Crystal  Case  Method  Remark  ²⁷Al Fermi contact coupling A_iso [MHz]  ²⁷Al anisotropic hyperfine constant b (A∥ = a + 2b) [MHz]
wurtzite aluminium nitride  Zr substitutional on Al next to a Si substitutional on Al, charge +1, spin 1/2, about C1 symmetry, nucleus: Al with 4 N at 1.86 to 1.89 Å, 3.14 Å from the atom with the most spin  PBEsol on HSE06 geometries  the isotropic part lacks core polarization  19.2  1.64
sapphire (aluminium oxide)  H at an interstitial site next to a Ga substitutional on Al, charge 0, spin 1/2, about C3 symmetry, nucleus: Al with 6 O at 1.89 to 1.96 Å and 1 H at 1.96 Å, 1.96 Å from the atom with the most spin  HSE06  this charge is never the stable one; the isotropic part lacks core polarization  -25.7  2.02